{"compound": "HfZrSe4", "system": "atomically thin sheet", "method": "hybrid DFT (HSE06)", "calculated E_g [eV]": 1.22}
{"compound": "Si3Ge2Sn", "space_group": "P3m1", "system": "(11-20) surface, 8.0 Å film, hydrogen-capped", "method": "PET-OMat-S (machine-learned potential)", "surface formation energy with respect to the bulk and H2 molecules [J m-2]": 0.064}
{"compound": "HfZrS4", "space_group": "C2/m", "system": "atomically thin sheet, 2-layer-thick film", "method": "r2SCAN+D3(BJ)", "cleaving energy [J m-2]": 0.35}
{"compound": "TaWS4", "space_group": "C2/m", "method": "PBE+D3(BJ)", "unit-cell parameter a [Å]": 24.58, "b [Å]": 3.233, "cell length c [Å]": 5.607, "D_calc [g/cm3]": 7.546, "average nearest-neighbor distance [Å]": 2.423, "lattice parameter β (conventional cell) [deg]": 103.1}
{"compound": "CsTaTe3", "space_group": "P63/mmc", "system": "(10-10) surface, 20.7 Å film", "method": "DFT (r2SCAN)", "DOS near E_F (about ±0.2 eV) [states/eV per atom]": 0.345}
{"compound": "Cu3Al5", "space_group": "Pmm2", "system": "Ga dopant on an Al site (GaAl) (site 3 of 4), 20% Ga-doped", "method": "PBEsol+D3(BJ)", "DOS near E_F (about ±0.4 eV) [states/eV per atom]": 0.311}
{"compound": "Sn3Pb3Ge6Si8", "space_group": "Pm", "method": "DFT-PBEsol", "calculated E_g [eV]": 0.00}
{"compound": "Ge3Si", "space_group": "P3m1", "system": "neutral Ge vacancy (VGe) (site 2 of 9), 48-atom supercell", "method": "DFT-PBEsol", "remark": "doubtful: the k-mesh, or the interpolation on it, may be too coarse", "average outward displacement of the defect's nearest neighbors [Å]": -0.347, "largest host-atom relaxation distance [Å]": 0.395}